Simulation summary

formula, system, theory, remark, result
Ba-doped antipolar orthorhombic Pbca Hf0.5Zr0.5O2 with 6.25% Ba on the cation sites and 3.12% charge-compensating O vacancies on the O sites, "coherent with the (001) plane of the polar phase at -2% biaxial strain, in its own most stable orientation, one SQS supercell (Hf15Zr15Ba2O62)", r2SCAN+rVV10, -, average Bader charge of Ba 1.54 e; average Bader charge of Hf 2.72 e; average Bader charge of Zr 2.67 e; average Bader charge of O -1.35 e
hydroxylated (0001) slab of hexagonal La2O3 (OH coverage: 10.0 nm⁻²), "surface O atom (bonded to 3 La, and to Al of the adsorbate; 0.8 Å below the adsorbate-free surface's top heavy atom) beside the adsorbed product of the step O-AlEt2* + H2O → O-AlEt(OH)* + C2H6 (earlier: AlEt3 monomer binds at O-H and loses Et as C2H6), adsorbate coverage of 0.83 per nm²", r2SCAN+rVV10, "one of several forms of this termination; the surface is metastable, as it has a lower form; the product may have lower forms", shortest O–La bond length 2.47 Å; largest bond length d(O–La) 2.59 Å; r(O_surf–Al_ads) 1.75 Å